DFT results

crystal, system, theory, remark, ΔE relative to the polar Pca2_1 phase [meV per formula unit]
antipolar orthorhombic (Pbca) ZrO2 with Er on 18.8% of the cation sites and compensating vacancies on 4.69% of the O sites, "stress-free, one quasi-random Zr26Er6O61 cell", PBEsol, not checked against measurements; the polar phase is strongly distorted; a more distorted form of the stress-free polar phase is lower; the antipolar phase is strongly distorted; a more distorted form of the stress-free antipolar phase is lower, -7.0
"tetragonal (P42/nmc) ZrO2 co-doped with Gd on 3.12% and Sc on 3.12% of the cation sites, with compensating vacancies on 1.56% of the O sites", "stress-free, one quasi-random Zr30GdScO63 cell", r²SCAN+rVV10, this method missed its lab check, -1.1
HfO2 in the orthorhombic Pbcn structure with 12.5% In and 12.5% Ta substitution on the cation sublattice, "stress-free, one quasi-random Hf24In4Ta4O64 cell", r²SCAN+rVV10, not checked against measurements, 23.2
HfO2 in the orthorhombic Pbcn structure with 3.12% In and 3.12% Ta substitution on the cation sublattice, "stress-free, one quasi-random Hf30InTaO64 cell", r²SCAN+rVV10, not checked against measurements, 55.4
"Co-doped m-Hf0.5Zr0.5O2 (P21/c), 9.38 cat% Co, with 4.69% compensating O vacancies", "stress-free, one quasi-random Zr15Hf14Co3O61 cell", LDA, not checked against measurements, -38.7
"monoclinic Hf0.5Zr0.5O2, space group P21/c, with Lu on 6.25% and Ta on 6.25% of cation sites", "stress-free, one quasi-random Hf14Zr14Lu2Ta2O64 cell", HSE06 on r²SCAN+rVV10 geometries, not checked against measurements, -61.5
antipolar orthorhombic (Pbca) ZrO2 doped with 18.8 cat.% Ce, "stress-free, one quasi-random Zr26Ce6O64 cell", r2SCAN, not checked against measurements, 2.6
Ti-doped tetragonal ZrO2 (P42/nmc) with 12.5% of the cation sites substituted, "stress-free, one quasi-random Zr28Ti4O64 cell", LDA, the same calculation in r2SCAN+rVV10 missed its lab check, 7.9
non-polar orthorhombic (Pbcn) ZrO2 with Sn on 18.8% of the cation sites, "stress-free, one quasi-random Zr26Sn6O64 cell", HSE06 on r²SCAN+rVV10 geometries, not checked against measurements, -28.5
"monoclinic ZrO2, space group P21/c, with Y on 12.5% and Mo on 6.25% of cation sites", "stress-free, one quasi-random Zr26Y4Mo2O64 cell", HSE06 on r²SCAN+rVV10 geometries, not checked against measurements, -40.0
tetragonal (P42/nmc) Hf0.25Zr0.75O2 with uncompensated vacancies on 3.12% of the O sites, "stress-free, one quasi-random Zr24Hf8O62 cell", HSE06 on r²SCAN+rVV10 geometries, the same calculation in r2SCAN+rVV10 missed its lab check, 33.8
Hf0.5Zr0.5O2 in the antipolar Pbca phase with Mo substituting on 12.5% of cation sites and cation vacancies on 6.25% of cation sites compensating the charge, "stress-free, one quasi-random Zr14Hf12Mo4O64 cell", HSE06 on r²SCAN+rVV10 geometries, not checked against measurements, 38.6